Calculated properties

Formula, Space group, System, Functional, Remark, Result, expt.
half-Heusler ScNiSb, F-43m, "(110) surface, 6.4 Å film", LDA, doubtful: it includes the strain energy of another functional's geometry, surface energy σ 1.8 J m-2, -
β-Ge3N4, P63/m, "(0001) surface, 6.2 Å film", PBE0@PBE, -, calculated band gap E_g 2.9 eV, -
In₃Ga₃Se₄Te₂, Cm, -, PET-MAD-S 1.6+D3(BJ) (machine-learned potential), -, V/N 29 Å3/atom, -
ordered In₀.₅Ga₀.₅Te, Pm, "nanosheet, 1 monolayer", PBE+D3(BJ), -, electron affinity (EA) 3.9 eV, -
ilmenite CdSnO₃, R3̄, "neutral native oxygen interstitial, 40-atom supercell, referenced to the pure elements", SevenNet-l3i5 (machine-learned potential), -, E_f 1.8 eV, -
ordered Ga₀.₅Al₀.₅P, P4̄m2, "substitutional zinc impurity at the aluminum site, site fraction 1/8", PBE, -, energy of substitution 1.4 eV, -
barium titanium tin oxide (Ba₂TiSnO₆), Fm3̄m, "substitutional bismuth impurity at the tin site, site fraction 1/4", r2SCAN, -, lattice constant a 8.193 Å; mean dopant–neighbour distance over the 6 closest atoms 2.179 Å; per-atom volume change ΔV/V_0 2.296 %, -
TaNb3P4, C2, "neutral Nb-on-Ta antisite, 32-atom cell, from the pure elements", SevenNet-l3i5 (machine-learned potential), -, E_f -0.1 eV, -
ordered Hf₀.₅Ti₀.₅O₂, P2/c, "(001)-oriented surface, t_film = 7.6 Å", PBEsol, -, surface energy σ 1.2 J m-2, -
GeSi3C6, Cm, "Ga substituting for Si (site 3 of 3), 16.7% Ga", r2SCAN, -, density of electronic states g(E) within roughly 0.4 eV on either side of the Fermi level 0.076 states/eV per atom, -
GaAl₂P₂N, Imm2, "(100)-oriented surface, t_film = 5.4 Å", LDA, -, E_vac − E_VBM 5.3 eV, -
yttrium scandium gallium nitride (YSc₂GaN₄), R3m, -, PBEsol, -, calculated band gap E_g 0.4 eV, -
IrSbS, Pmn2₁, "(010)-oriented surface, t_film = 9.8 Å", LDA, -, surface energy σ 2.1 J m-2, -
LaY₃O₄I₄, I4mm, -, HSE03, -, calculated band gap E_g 4.2 eV, -
molybdenum chromium carbide (MoCrC₂), P6₃/mmc, "substitutional hafnium impurity at the molybdenum site, site fraction 1/8", PBEsol, doubtful, energy of substitution 0.2 eV, -
Cs3KNa4Se4, P-43m, -, HSE06, -, calculated band gap E_g 2.4 eV, -
intermetallic CeCoSn, P4/nmm, "substitutional bismuth impurity at the tin site, 12.5% Bi substitution", PBEsol, -, lattice constant a 4.432 Å; unit-cell edge length c 6.647 Å; mean dopant–neighbour distance over the 4 closest atoms 2.744 Å; per-atom volume change ΔV/V_0 0.911 %, -
ordered InP₀.₂As₀.₈, R3m, "(112̄0)-oriented surface, t_film = 4.3 Å", PBEsol, -, electron affinity (EA) 3.6 eV, -
zinc-blende CdTe, F4̄3m, "(110)-oriented surface, t_film = 9.1 Å", revPBE+D3, -, calculated minimum direct band gap 1.683 eV, "bulk CdTe (zincblende, F-43m): band gap = 1.43 eV (298 K)"
lautite (CuAsS), Pnma, "(100) surface, 22.5 Å film", r2SCAN, -, E_vac − E_VBM 4.4 eV, -
LiSbTe₂, R3̄m, "(112̄0)-oriented surface, t_film = 8.5 Å", PBE, -, E_vac − E_VBM 4.6 eV, -
Sn₃SbAs₂, Immm, -, PBEsol+D3, -, calculated band gap E_g 0.0 eV, -
Ta3NbO10, Pm, "neutral Nb interstitial, 28-atom cell", LDA, -, maximum displacement of a host atom from its unrelaxed position 0.529 Å, -
HfZrN₂Cl₂, R3m, "nanosheet, 1 monolayer", PBE+D3(BJ), -, cleaving energy 0.3 J m-2, -
lead cadmium telluride (PbCdTe₂), R3m, "substitutional gold impurity at the cadmium site, site fraction 1/7", r2SCAN+D3(BJ), -, calculated largest gap near E_F 0.714 eV; calculated HOMO-LUMO energy gap ΔE_HL 0.000 eV, -
LiHS, Pmc2₁, -, PBE, -, calculated largest gap near E_F 3.508 eV; calculated HOMO-LUMO energy gap ΔE_HL 3.508 eV, -
hafnium zirconium selenide (Hf₂ZrSe₆), C2/m, -, HSE06@PBE, -, calculated band gap E_g 1.0 eV, -
InGaAsSb, P3m1, "substitutional silicon impurity at the gallium site, site fraction 1/9", TPSS, -, density of electronic states g(E) within roughly 0.4 eV on either side of the Fermi level 0.164 states/eV per atom, -
SnBiSbTe4, R3m, "sheet, 1 layer", LDA, doubtful, E_vac − E_VBM 5.2 eV, -
orthorhombic SrHfO₃, Pnma, "(100)-oriented surface, t_film = 11.6 Å", vdW-DF-C09, doubtful: it includes the strain energy of another functional's geometry, surface energy σ 1.7 J m-2, -
aluminum indium gallium nitride (AlIn₂Ga₃N₆), Cm, -, GFN1-xTB (tight binding), -, bulk modulus B 90 GPa, -
SrFe2As2, I4/mmm, -, r2SCAN, doubtful: it includes the strain energy of another functional's geometry, formation enthalpy -0.4 eV per atom, -